First-principles data

crystal	space group	system	functional	remark	result
orthorhombic SrCaMgAs2	Cmc21, #36	neutral Sr vacancy (V_Sr), strontium chemical potential at its upper limit	r2SCAN+rVV10	-	formation energy of the unrelaxed defect 5.27 eV; change in total magnetic moment 0.0 Bohr magnetons
orthorhombic Cs2MnSnTe4	Fddd, #70	(001) facet, terminated by Cs over 2 Te	r2SCAN+rVV10	-	isotropic surface stress f (tensile positive) 0.1 N/m
α-quartz germanium dioxide	-	O-vacancy-assisted migration of O-site S, 2+ charge state	DFT (r2SCAN)	this method missed its lab check	migration energy along the [0 0 1] direction 2.82 eV
tetragonal Ag2Cu2O3	I41/amd, #141	(112) facet, terminated by a half layer of AgCuO2 over AgCuO, from the bulk band edges	DFT (r2SCAN)	-	IP 5.4 eV
tetragonal AlZrSbO6	P42nm, #102	(100) facet, terminated by 3 O over AlZrSb, from the bulk band edges	DFT (r2SCAN)	-	IP 8.2 eV
orthorhombic SrO3	Aea2, #41	F replacing O (F_O), Wyckoff position 8b at (0.12, 0.14, 0.62)	r2SCAN with HSE06 band edges	further charges may be stable; Its formation energy is below zero at every Fermi level, so either the crystal takes up this defect in bulk, or a competing phase that would limit it isn't listed	(0/1-) CTL above the VBM 1.72 eV; (0/1-) CTL below the CBM 2.76 eV
Be(H2PO2)2	P41212	(001) surface, ending in H over P	r2SCAN+rVV10	-	isotropic surface stress f (tensile positive) -0.2 N/m
triclinic KHg2NpBr8	P-1, #2	-	r2SCAN+rVV10	-	net magnetization 0.3 μB per atom
cubic CsBC3BrF9	P213, #198	(210) facet, terminated by F (out of CsBF2) over F (out of CF4), CF (out of C2F), F (out of 4 F), F, C, F (out of BF), B (out of BF), CsBr2F2, F, CF, 3 F (out of 4 F), C (out of C2F), CF3 (out of CF4), CsBF2, C2F2, CsBF (out of CsBF2) and CF4, from the bulk band edges	DFT (r2SCAN)	-	electron affinity χ 1.3 eV
triclinic TlInP2S6	P-1, #2	-	r2SCAN+rVV10	-	calculated minimum vertical gap between the valence and conduction bands 2.40 eV; calculated fundamental gap including spin–orbit effects 2.22 eV
triclinic GaPSeS3	P1, #1	Mg replacing Ga (Mg_Ga)	r2SCAN with HSE06 band edges	further charges may be stable	(0/1-) CTL above the VBM 0.74 eV; (0/1-) CTL below the CBM 2.40 eV
rhombohedral Tb7FeI12	R-3, #148	neutral Fe vacancy (V_Fe), iron chemical potential at its upper limit	r2SCAN+rVV10	-	energy of formation 1.2 eV
clinoenstatite (magnesium metasilicate)	-	Cl replacing O (Cl_O), site multiplicity 4, Wyckoff letter e, coordinates 0.13 0.02 0.74	r2SCAN with HSE06 band edges	-	number of unpaired spins in charge state +1 0.00; number of unpaired spins in charge state 0 1; number of unpaired spins in charge state -1 0.00
zinc-blende Ge0.5Si0.5	-	F replacing Ge (F_Ge)	r2SCAN with HSE06 band edges	-	(1+/0) CTL above the VBM 0.27 eV; (1+/0) CTL below the CBM 0.83 eV; (0/1-) CTL above the VBM 0.56 eV; (0/1-) CTL below the CBM 0.53 eV
trigonal Bi8Se7	P-3m1, #164	-	r2SCAN+rVV10	-	dNN(Bi–Se) 2.87 Å; shortest Bi–Bi distance 3.00 Å
trigonal BaPdTeO6	P312, #149	Ba vacancy (V_Ba), in equilibrium with the host's decomposition products	r2SCAN with HSE06 band edges	-	defect formation energy with EF halfway between the VBM and CBM 3.58 eV